First-principles data

HSE06 with spin-orbit coupling where it matters, averaged at 300 K, over all directions run on Zn2AsI in I-42d finished: HSE06 mean hole effective mass mh* = 0.53 mₑ
r2SCAN+rVV10 run on Fm-3m NbN(100) on Fm-3m TaC(100), fit 2 finished: interface separation energy = 1.59 J m-2, shortest nearest-neighbor distance across the interface = 2.16 angstrom, ΔΦ (film relative to the substrate) = -0.726 eV
r2SCAN+rVV10 run on TaB2(10-12) on top of YBO3(100) finished: shortest nearest-neighbor distance across the interface = 2.12 angstrom, interface dipole Δ = 2.04 eV
r2SCAN+rVV10 run on Cmcm ScGe(001) on F-43m AlSb(110), fit 2 (remark: this method failed a lab check: work of separation) finished: interface separation energy = 1.13 J m-2